Computed values

## Li2Mo2O7 (space group P-1)
r²SCAN+U+rVV10 results
shear modulus G: 32 GPa
Young modulus: 79 GPa

## Cu3Ga2O12Rh2Y (space group Pn-3)
DFT-r2SCAN results
shear modulus G: 102 GPa
Young modulus: 266 GPa

## Ba3MnO5 (space group I4/mcm)
DFT-r2SCAN results
shear modulus G: 37 GPa
Young modulus: 95 GPa

## NbMnSi (space group Pnma)
DFT-r2SCAN results
shear modulus G: 122 GPa
Young modulus: 301 GPa

## BaCuInS3 (space group Pna21)
r²SCAN+rVV10 results
shear modulus G: 17 GPa
Young modulus: 47 GPa

## Bi2MgO6 (space group P42/mnm)
DFT-r2SCAN results
shear modulus G: 70 GPa
Young modulus: 181 GPa

## Al4NiPt3 (space group R3)
DFT-r2SCAN results
shear modulus G: 84 GPa
Young modulus: 221 GPa

## B10NaSb2Ti6 (space group P-3m1)
r²SCAN+rVV10 results
shear modulus G: 107 GPa
Young modulus: 261 GPa

## Cs8Mo12O49Zn8 (space group P1)
DFT-r2SCAN results
shear modulus G: 25 GPa
Young modulus: 63 GPa

## BaIrGe3 (space group Cmcm)
DFT-r2SCAN results
shear modulus G: 38 GPa
Young modulus: 97 GPa

## Au2Se3Si (space group Cc)
DFT-PBEsol results
shear modulus G: 17 GPa
Young modulus: 42 GPa

## KS6Sc3Zr2 (space group R-3m)
DFT-r2SCAN results
shear modulus G: 46 GPa
Young modulus: 118 GPa

## Li2RuSiSr (space group Cmcm)
DFT-r2SCAN results
shear modulus G: 12 GPa
Young modulus: 32 GPa

## Ir9O (space group C2/m)
DFT-r2SCAN results
shear modulus G: 156 GPa
Young modulus: 406 GPa

## Zn8Ga3CrO8N4 (space group P1)
DFT-r2SCAN results
shear modulus G: 47 GPa
Young modulus: 130 GPa

## Hf2N2Sb (space group Fddd)
DFT-r2SCAN results
shear modulus G: 51 GPa
Young modulus: 133 GPa